First-principles data

G0W0@ωB97X-D3(BJ)//ωB97X-D3(BJ) gives gaseous GeMe3(OPh) (name: trimethyl(phenoxy)germane) (remark: not checked against measurements) a BE of occupied level 20 (levels counted from the highest, degeneracies grouped) of 22.3 eV, a BE of occupied level 21 (levels counted from the highest, degeneracies grouped) of 23.0 eV, a BE of occupied level 22 (levels counted from the highest, degeneracies grouped) of 23.3 eV, a BE of occupied level 23 (levels counted from the highest, degeneracies grouped) of 26.0 eV and a BE of occupied level 24 (levels counted from the highest, degeneracies grouped) of 30.7 eV.

G0W0@ωB97X-D3(BJ)//ωB97X-D3(BJ) predicts that gaseous SbCl2(OiPr) (name: dichloro(isopropoxo)antimony) (remark: not checked against measurements) has a BE of occupied level 20 (levels counted from the highest, degeneracies grouped) of 25.4 eV and a BE of occupied level 21 (levels counted from the highest, degeneracies grouped) of 30.8 eV.

G0W0@ωB97X-D3(BJ)//ωB97X-D3(BJ) predicts that gaseous GaCl2(dmae) (name: dichloro(2-dimethylaminoethoxo)gallium) (remark: not checked against measurements) has a BE of occupied level 20 (levels counted from the highest, degeneracies grouped) of 24.5 eV, a BE of occupied level 21 (levels counted from the highest, degeneracies grouped) of 26.5 eV, a BE of occupied level 22 (levels counted from the highest, degeneracies grouped) of 26.6 eV, a BE of occupied level 23 (levels counted from the highest, degeneracies grouped) of 30.0 eV and a BE of occupied level 24 (levels counted from the highest, degeneracies grouped) of 30.8 eV.

G0W0@ωB97X-D3(BJ)//ωB97X-D3(BJ) predicts that gaseous SnMe3(dmp) (name: (3-dimethylaminopropyl)trimethyltin) (remark: not checked against measurements) has a BE of occupied level 20 (levels counted from the highest, degeneracies grouped) of 28.6 eV.

G0W0@ωB97X-D3(BJ)//ωB97X-D3(BJ) predicts that gaseous SiEt(NMe2)3 (name: tris(dimethylamino)(ethyl)silane) (remark: not checked against measurements) has a BE of occupied level 20 (levels counted from the highest, degeneracies grouped) of 21.0 eV, a BE of occupied level 21 (levels counted from the highest, degeneracies grouped) of 22.7 eV, a BE of occupied level 22 (levels counted from the highest, degeneracies grouped) of 23.9 eV, a BE of occupied level 23 (levels counted from the highest, degeneracies grouped) of 27.2 eV and a BE of occupied level 24 (levels counted from the highest, degeneracies grouped) of 27.8 eV.

G0W0@ωB97X-D3(BJ)//ωB97X-D3(BJ) gives gaseous SnH3(NiPr2) (name: (diisopropylamido)trihydridotin) (remark: not checked against measurements) a BE of occupied level 20 (levels counted from the highest, degeneracies grouped) of 24.9 eV and a BE of occupied level 21 (levels counted from the highest, degeneracies grouped) of 27.3 eV.

G0W0@ωB97X-D3(BJ)//ωB97X-D3(BJ) gives gaseous ZnEt(NiPr2) (name: (diisopropylamido)(ethyl)zinc) (remark: not checked against measurements) a BE of occupied level 20 (levels counted from the highest, degeneracies grouped) of 18.3 eV, a BE of occupied level 21 (levels counted from the highest, degeneracies grouped) of 19.3 eV, a BE of occupied level 22 (levels counted from the highest, degeneracies grouped) of 19.8 eV, a BE of occupied level 23 (levels counted from the highest, degeneracies grouped) of 22.2 eV, a BE of occupied level 24 (levels counted from the highest, degeneracies grouped) of 22.8 eV and a BE of occupied level 25 (levels counted from the highest, degeneracies grouped) of 23.6 eV.